{"compound": "Nb₆RhAu", "space_group": "Pm3̄", "system": "Hf_{Nb} center, 1 in 24", "method": "r2SCAN", "substitution energy E_sub [eV]": -0.30}
{"compound": "Ba₂LaAg₅S₆", "space_group": "C2/m", "system": "Br_{S} center (next to 5 Ag), 1 in 12", "method": "r2SCAN", "substitution energy E_sub [eV]": 0.85}
{"compound": "beta-Nb₂C", "system": "La_{Nb} center, 1 in 18", "method": "r²SCAN+SOC", "substitution energy E_sub [eV]": 3.57}
{"compound": "Ag₂CO₃", "space_group": "P2₁/m", "system": "Pt_{Ag} center, 1 in 12", "method": "WC", "remark": "doubtful: it includes the strain energy of another functional's geometry", "substitution energy E_sub [eV]": 1.28}
{"compound": "Na₃Ba₃SbBi₂", "space_group": "P31m", "system": "Lu_{Ba} center, 1 in 9", "method": "r2SCAN", "substitution energy E_sub [eV]": 1.99}
{"compound": "β-BeH₂O₂", "system": "Au_{Be} center, 1 in 8", "method": "MACE-MPA-0 (machine-learned potential)", "substitution energy E_sub [eV]": 7.49}
{"compound": "Hf3Ta2S3Se7", "space_group": "P3m1", "system": "F substituting for S (site 2 of 3), 1 in 9", "method": "r2SCAN", "remark": "doubtful: it includes the strain energy of another functional's geometry", "substitution energy E_sub [eV]": -1.65}
{"compound": "L12 NbRu3", "space_group": "Pm-3m", "system": "Re substituting for Nb, 1 in 8", "method": "PET-OMAD-S (machine-learned potential)", "substitution energy E_sub [eV]": 0.49}
{"compound": "ZrPt₃S₃Se₅", "space_group": "Pm", "system": "P_{S} center (next to 2 Pt and 1 Zr), 1 in 6", "method": "r²SCAN+D3(BJ)", "substitution energy E_sub [eV]": 1.51}
{"compound": "BaB₂GeO₆", "space_group": "R3̄", "system": "Al_{Ge} center, 1 in 7", "method": "r²SCAN+rVV10", "remark": "doubtful: it includes the strain energy of another functional's geometry", "substitution energy E_sub [eV]": -1.77}
{"compound": "beta-MoGe₂", "space_group": "I4/mmm", "system": "Cd_{Mo} center, 1 in 9", "method": "PBEsol", "substitution energy E_sub [eV]": 3.11}
{"compound": "CuAlS2", "space_group": "P-4m2", "system": "Te substituting for S, 1 in 32", "method": "r2SCAN", "substitution energy E_sub [eV]": 1.64}
{"compound": "Tl₃TaS₄", "space_group": "I4̄3m", "system": "Mo_{Ta} center, 1 in 4", "method": "r2SCAN", "substitution energy E_sub [eV]": 2.33}
{"compound": "GeSi₁₁", "space_group": "R3", "system": "Al_{Ge} center, 1 in 4", "method": "r2SCAN", "remark": "doubtful", "substitution energy E_sub [eV]": 0.76}
{"compound": "Ti2Nb5Mo", "space_group": "I4/mmm", "system": "Hf substituting for Nb (14-fold site), 1 in 20", "method": "rev-vdW-DF2", "remark": "doubtful: it includes the strain energy of another functional's geometry", "substitution energy E_sub [eV]": 0.04}
{"compound": "GdIr2", "space_group": "Fd-3m", "system": "Lu substituting for Gd, 1 in 8", "method": "PBEsol", "substitution energy E_sub [eV]": 0.03}
{"compound": "ZrNbCN", "space_group": "P3m1", "system": "Hf_{Zr} center (site 3 of 3), 1 in 12", "method": "SevenNet-0 (machine-learned potential)", "substitution energy E_sub [eV]": -0.32}
{"compound": "delafossite ScCuO₂", "space_group": "R3̄m", "system": "Ta_{Cu} center, 1 in 7", "method": "MACE-MPA-0 (machine-learned potential)", "substitution energy E_sub [eV]": 0.26}
{"compound": "In₅Ga₂P₅As₂", "space_group": "Cm", "system": "Ge_{Ga} center (next to 4 P), 1 in 6", "method": "vdW-DF", "remark": "doubtful: it includes the strain energy of another functional's geometry", "substitution energy E_sub [eV]": 1.01}
{"compound": "YCoC", "space_group": "P4₂/mmc", "system": "N_{C} center, 1 in 8", "method": "r2SCAN", "substitution energy E_sub [eV]": -1.87}
{"compound": "TaMoS₂Se₂", "space_group": "P3m1", "system": "I_{Se} center (site 1 of 4), 1 in 12", "method": "r²SCAN+D3(BJ)", "substitution energy E_sub [eV]": 1.29}
{"compound": "Ag2MnGeS4", "space_group": "I-4", "system": "As substituting for S, 1 in 16", "method": "r2SCAN", "substitution energy E_sub [eV]": 1.72}
{"compound": "La5Pb3C", "space_group": "P63/mcm", "system": "P substituting for C, 1 in 4", "method": "r²SCAN+SOC", "substitution energy E_sub [eV]": -3.15}
{"compound": "α-Ta2C", "space_group": "P-3m1", "system": "Cu substituting for Ta, 1 in 18", "method": "PET-OMAD-S (machine-learned potential)", "substitution energy E_sub [eV]": 3.06}